Simulation summary

We ran r²SCAN on r²SCAN+rVV10 geometries on a surface F atom (bonded to Al, and to Hf of the adsorbate; accepting an H bond from N; level with the adsorbate-free surface's top heavy atom; one of 2 alike) beside intact adsorbed Hf(NMe2)4 on AlN(10-10), with one F on each top Al and one H on each top N (adsorbed at an areal density of 1.08/nm²) and found that its initial-state Bader charge of F (no core hole) is -0.87 e, its Q_Bader of F (final state, incl. core-hole charge) is -0.08 e and its difference between the highest and lowest initial-state F 1s shifts of like atoms is 0.12 eV.
We ran RPBE on Nᵢ in rock-salt TaC (at the energy minimum of the migration path) (remark: not checked against measurements) and found that its relaxation volume ΔV_rel is 11.2 Å^3.
When Cl(O) in cuprite Cu₂O (spin-polarized, total moment 0 μB at charge state +1 and 1 μB at charge state 0) is calculated with r²SCAN (remark: it has rearranged away from the named sites; one charge is never the lowest (negative U); one vibration describes it poorly; one charge would lose its carrier to a band; such barriers missed their lab check, and real ones can be far lower), the classical hole trapping barrier from configuration-coordinate potential energy curves, defect charge 0 before capture is 0.07 eV.
When Zr substituting for Hf at the (101) twin boundary in monoclinic HfO2 (substituting for Hf 3.5 Å from the boundary plane, charge 0, one solute atom per 0.82 nm²) is calculated with r²SCAN (remark: not checked against measurements), the impurity segregation energy with respect to a substitutional lattice site in bulk HfO₂ (negative if bound) is -0.02 eV.
We ran r²SCAN on an O atom (bonded to 1 In and 2 Ga; 3.78 Å from the defect) at interstitial H (charge +1; as a hydroxyl; nearest metals Ga at 2.2 Å, Ga at 2.4 Å, Ga at 2.7 Å, Ga at 2.7 Å and Ga at 2.8 Å) in amorphous In-Ga-O with In:Ga = 1:2 (remark: such values missed their lab check; a learned potential made the glass; includes a lasting rearrangement of the glass) and found that its C_Q (e²qQ/h) of ¹⁷O is 4.37 MHz and its EFG asymmetry parameter η is 0.75.
We ran G0W0@ωB97X-D3(BJ)//ωB97X-D3(BJ) on gaseous MoCp(CO)2 (name: dicarbonyl(cyclopentadienyl)molybdenum) (remark: not checked against measurements) and found that its E_B of occupied level 1 (numbered from the HOMO, degenerate levels grouped) is 7.1 eV, its E_B of occupied level 2 (numbered from the HOMO, degenerate levels grouped) is 7.4 eV, its E_B of occupied level 3 (numbered from the HOMO, degenerate levels grouped) is 7.7 eV, its E_B of occupied level 4 (numbered from the HOMO, degenerate levels grouped) is 9.8 eV, its E_B of occupied level 5 (numbered from the HOMO, degenerate levels grouped) is 13.1 eV and its E_B of occupied level 6 (numbered from the HOMO, degenerate levels grouped) is 13.5 eV.
We ran r²SCAN on an O atom (bonded to 3 In and 1 Zn at 2.11 to 2.16 Å) in amorphous In-Zn-O with In:Zn = 2:1 (quenched sample no. 3, free of defects) (remark: such values missed their lab check; a learned potential made the glass) and found that its C_Q (e²qQ/h) of ¹⁷O is -2.27 MHz and its EFG asymmetry parameter η is 0.66.
We ran r²SCAN on a Ga atom (bonded to 4 O; 3.43 Å from the defect) (the higher in shift of 2 such) at interstitial H (charge -1; as a hydroxyl; nearest metals Ga at 2.3 Å, Zn at 2.6 Å, Zn at 2.7 Å, Ga at 2.7 Å and Ga at 3.4 Å) in amorphous Ga-Zn-O with Ga:Zn = 1:5 (remark: not checked against measurements; a learned potential made the glass; metals trap two of the electrons, and in HSE06 such forms are almost never as stable as charge +1; without the cell's charged background, about 0.2 eV higher per unit of positive charge; with the core hole its sign may differ) and found that its initial-state ΔBE(Ga 1s) vs. the Ga mean in the defect-free film is -0.01 eV and its Ga 1s binding energy shift in the initial-state approximation, relative to the same atom without the defect is 0.10 eV.
We ran HSE on Ru(Ti) in rutile TiO₂ [P4₂/mnm] (charge +3, spin 1/2, about Cs symmetry, nucleus: Ru with 6 O at 1.74 to 2.13 Å, part of the defect and with the most spin) (remark: transition-metal guests' couplings missed their lab check; the orbital term is left out, and may be large) and found that its ¹⁰¹Ru A-tensor principal component (smallest in magnitude) is 38.0 MHz, its principal ¹⁰¹Ru hyperfine coupling constant (intermediate in magnitude) is 40.0 MHz, its principal component of the ruthenium-101 hyperfine interaction with the greatest magnitude is 135 MHz and its core-polarization contribution to the ¹⁰¹Ru Fermi-contact hyperfine term is 23.4 MHz.
When the gas-phase oxidative addition Rh(MeCp) + CH3OH → RhH(CH3O)(MeCp) is calculated with ωB97X-D3(BJ), the entropy of activation at 298 K and 1 bar relative to the separated reactants on the triplet path is -153.4 J/(mol K) and the ZPE(TS) − ZPE(separated reactants) for the triplet channel is -9.3 kJ mol⁻¹.
We ran r²SCAN+rVV10 on antipolar orthorhombic (Pbca) ZrO2 (clamped to the polar phase's (011) plane at +3% biaxial strain, in its own lowest orientation) and found that its crystal volume per cation-sublattice site is 34.91 Å^3 and its σ_∥ (mean in-plane stress, tensile positive) is 11.9 GPa.
When substitutional Mn at a lattice site 2.3 Å below the stepped Ru(10-15) surface is calculated with rev-vdW-DF2 (remark: its moment differs between functionals, so its structure may too), the change in slab magnetic moment Δμ is 0.9 Bohr magnetons.
We ran HISS on a Ga dangling bond (backed by three N) with added S near the interface of SiO2 on the polar faces of GaN (0.7 Å into the GaN from interface 1, the Ga face, (0001), of GaN against SiO2) (remark: one site in one model; the site was built around H, so may be tight; a lower structure may be missing; the passivant also bonds to other atoms; not checked against measurements) and found that its S binding energy at fixed charge state q = +1 (free-atom reference, positive = bound) is 2.59 eV, its S binding energy at fixed charge state q = 0 (free-atom reference, positive = bound) is 3.48 eV, its S binding energy at fixed charge state q = -1 (free-atom reference, positive = bound) is 5.72 eV, its binding energy with respect to free atomic sulfur for a mid-gap Fermi level in GaN (positive means favourable) is 2.59 eV and its sulfur binding energy referenced to the isolated atom in the n-type limit (Fermi energy at the CBM of GaN, positive if favorable) is 5.36 eV.
We ran HSE on Se on Si's site next to Se on Si's site in diamond cubic Si [Fd-3m] (charge +1, spin 1/2, about D3d symmetry, nucleus: Si with 4 Si at 2.35 to 2.36 Å, 4.45 Å from the atom with the most spin, mean of 6 alike) (remark: probably depends on the cell's size; sensitive to the k-mesh) and found that its local spin population from Voronoi analysis is 0.002 electrons and its atomic s spin population ρ_s (PAW sphere) is 0.001 electrons.
When a surface O atom (bonded to 3 Zn, and to Sn of the adsorbate; level with the adsorbate-free surface's top heavy atom) beside the adsorbed product of the step O-H* + SnMe4 → O-SnMe3* + CH4 on (0001)-oriented wurtzite-phase ZnO, surface-hydroxylated to 5.6 bridging OH groups/nm² (adsorbed at an areal density of 0.92/nm²) is calculated with r²SCAN on r²SCAN+rVV10 geometries (remark: the slab has an unscreened polarization field; the product may have lower forms), the initial-state Bader charge of O (no core hole) is -1.27 e and the Q_Bader of O (final state, incl. core-hole charge) is -0.81 e.
When the decomposition of surface-bound HCN to surface-bound CH and N on Ir(111) already carrying 3.9 N adatoms per nm² (periodic surface cell of 1.03 square nanometres) is calculated with r²SCAN+rVV10//rev-vdW-DF2 (remark: not checked against measurements), the ΔE of reaction with adsorbates at infinite separation is -0.40 eV.
When Fe diffusing by the vacancy mechanism in hexagonal Pd₂Si [P-62m] (occupying the Pd lattice site, associated with a missing Pd atom) is calculated with r²SCAN (remark: not checked against measurements; a lower path may be missing; activation energies built on it missed their lab check), the migration barrier within the (001) plane is 0.93 eV, the upper bound on the 3D migration barrier is 1.05 eV and the highest saddle-point energy for solute jumps, relative to the most stable solute–vacancy pair is 0.91 eV.
When V migration by the vacancy mechanism in Ni2Al3 [P-3m1] (on Al's site, paired with a vacancy of Al) is calculated with PBEsol on r²SCAN geometries (remark: not checked against measurements), the binding energy of the solute–vacancy pair (positive values mean binding) is 0.18 eV.
When MoCl₅ on Si-precovered Mo(321) (5.4 Si/nm²) (periodic surface cell of 1.11 square nanometres) is calculated with rev-vdW-DF2 (remark: an adsorbed state may be short-lived; it may split as it lands), the q_Bader(ads) is -1.61 e, the change in surface work function after adsorption is 1.09 eV and the highest harmonic vibrational frequency of the adsorbate is 345 cm⁻¹.
We ran rev-vdW-DF2 with HSE06 band edges on Li on Ta's site in Ta3N5 [Cmcm] (on the 4c site with 6 N neighbours at a mean 2.08 Å, with the pure elements as reservoirs) (remark: not checked against measurements) and found that its defect formation energy with E_F halfway between the VBM and CBM is 4.92 eV and its preferred defect charge q with the electron chemical potential at mid-gap is 1 e.
When an O atom (bonded to 2 In and 1 Ga; 3.59 Å from the defect) at an O vacancy with one H 2.3 Å away (charge -1; as H on metal; the missing O was bonded to 3 In; the metals nearest to the vacant site are In at 1.3 Å, In at 2.0 Å, In at 2.5 Å, In at 3.7 Å and In at 3.8 Å) in amorphous In-Ga-O with In:Ga = 3:1 is calculated with r²SCAN (remark: such values missed their lab check; a learned potential made the glass; the structure isn't a minimum in HSE06; it may ionize in a larger cell; metals trap two of the electrons, and in HSE06 such forms are almost never as stable as charge +1), the C_Q (e²qQ/h) of ¹⁷O is 6.05 MHz and the EFG asymmetry parameter η is 0.43.
We ran r²SCAN on Zn(Nb) in cubic Nb [Im-3m] and found that its q_Bader(Zn) is -0.72 e, its Zn magnetic moment is 0 Bohr magnetons, its relaxation volume ΔV_rel is -3.6 Å^3 and its d_min(Zn-Nb) is 2.87 Å.
We ran rev-vdW-DF2 on AlHCl on the Al-terminated (100) surface of NiAl (remark: this method missed its lab check) and found that its formation energy relative to Al(s) and HCl(g) is -2.47 eV.
We ran r²SCAN+rVV10 on the etch step (*Ge)SiF3 + HF(g) + H2O(g) → *GeH + H2O(g) + SiF4(g) (HF breaking the last Si-Ge back bond, with H2O as the proton's relay; once the site has reacted with 2 HF) on Si0.5Ge0.5(100)-(2×1), with one H on each dimer atom (at a site where one Si atom starts bonded to F at 1.58, F at 1.59, F at 1.59, Ge at 2.37 Å, 1.22 nm² cell) (remark: one random arrangement of the alloy) and found that its lower bound on the imaginary-mode wavenumber of the transition state is 53 cm⁻¹.
When the etch step (*C)3CH + I(g) → (*C)3C• + HI(g) (I• taking H) on hydrogen-terminated diamond(111), one H atom per top C (in-plane supercell area: 0.88 nm2) is calculated with HSE06-D3(BJ)//r²SCAN+rVV10 (remark: not checked against measurements; without the halogen atom's spin-orbit coupling), the ΔE_rxn (separated reactants → separated products) is 1.07 eV.
We ran r²SCAN on the Zr(Ga)-Be(Ga) associate in β-Ga₂O₃ [C2/m] (charge state 0, at two Ga sites coordinated by 4 O at 1.84–1.87 Å and 6 O at 1.94–2.08 Å, respectively) and found that its QTAIM charge of a single Ga atom 4.3 Å away from the defect centre is 2.00 e and its QTAIM charge of a single Ga atom 4.7 Å away from the defect centre is 1.99 e.
We ran rev-vdW-DF2 on the band of the symmetric Al-C stretch of CH3 bonded to Al (one mode per cell) at the reacting site after the step O-SiMe3* + AlMe3 → O-AlMe2* + SiMe4 (earlier: SiMe3(NMe2) binds at O-H and loses NMe2 as HNMe2) on SiO₂(101) (α-cristobalite, 4.9 single silanols/nm²) (slab model with a cell area of 1.6 nm²) (remark: such values missed their lab check in r2SCAN+rVV10; the product may have lower forms; less sure, as it couples to atoms that were held) and found that its vibrational frequency in the harmonic approximation is 527 cm⁻¹.
When the intermediate in the aqueous oxidation of the Si-Ge bond of Si(OH)3-GeH3 (a cluster model of SiGe) by H2O2 with HCl (3 further explicit waters, etchant at 1 mol/L, its parts already together, multistep oxidation; at this point: adduct) is calculated with ωB97M-V/SMD//B3LYP-D4, the Si–Ge(leaving group) Wiberg bond index is 0.87, the IAO-derived charge of the silicon center is 1.53 e and the net atomic charge of the leaving Ge from IAO population analysis is 0.14 e.
When O trapped at a vacancy of B in TaB2 [P6/mmm] (O next to 1 B, including the vacancy's formation, O taken from O2 gas, removed B referred to the pure element) is calculated with r²SCAN (remark: not checked against measurements; the real crystal is probably full of vacancies, unlike this ideal one), the solution energy E_sol excluding zero-point energy is 0.34 eV and the ZPE-corrected solution energy is 0.39 eV.
We ran DD-PBE0 on HSE06 geometries on the V(Mg)-Ti(Mg) associate in MgO (charge +2, spin 1, about C2v symmetry, nucleus: O with 5 Mg at 2.13 to 2.24 Å, with the most spin, mean of 2 alike) (remark: HSE06, which gave the structure, may spread the hole too far) and found that its ¹⁷O hyperfine coupling (A_xx + A_yy + A_zz)/3 is -25.8 MHz, its electron–nuclear dipolar coupling constant T for ¹⁷O (A∥ = A_iso + 2T) is -61.0 MHz, its nuclear quadrupole coupling constant of ¹⁷O is -15.5 MHz and its local spin population from Voronoi analysis is 0.832 electrons.
When an O atom (bonded to 3 In and 1 Ga; 3.24 Å from the defect) at interstitial H (charge +1; as a hydroxyl; nearest metals Ga at 2.3 Å, In at 2.7 Å, In at 2.7 Å, In at 2.9 Å and In at 2.9 Å) in amorphous In-Ga-Zn oxide (In:Ga:Zn = 3:1:2) is calculated with r²SCAN (remark: such values missed their lab check; a learned potential made the glass; includes a lasting rearrangement of the glass), the C_Q (e²qQ/h) of ¹⁷O is 2.52 MHz and the EFG asymmetry parameter η is 0.50.
We ran HSE on Mn(Hf) in ordered Hf₀.₅Zr₀.₅O₂ [Cmmm] (remark: this charge state isn't settled) and found that its r_min(Mn–O), charge state q = -2 is 2.14 Å and its Δr(Mn) from the lattice site, q = -2 is 0.00 Å.